formula & case & method & remark & harmonic vibrational frequency [cm⁻¹] \\
\hline
a-SiO₂ terminated by OH at an areal density of 4.1 nm⁻² & gain peak (mostly the Si-H stretch of SiH3 bonded to O; the 2nd highest in wavenumber of 3 such) in the infrared difference spectrum (after less before, reacting groups only, field normal to the surface, 20 cm-1 line width) of the step O-H* + SiH3(NiPr2) → O-SiH3* + HNiPr2, cell area 1.5 nm² & r²SCAN+rVV10 & such values missed their lab check in r2SCAN+rVV10; one small patch, and a learned potential made the glass; the product may have lower forms & 2240 \\
otherwise H-covered Si(001)-2×1 & band of the symmetric Si-H stretch of SiH3 bonded to Si (one mode per cell) at the reacting site after the step Si2H6(g) → SiH3* + SiH3* (at the two atoms of one dimer (bare Si and bare Ge)), 2.4 nm² cell & PBEsol & the product may have lower forms & 2126 \\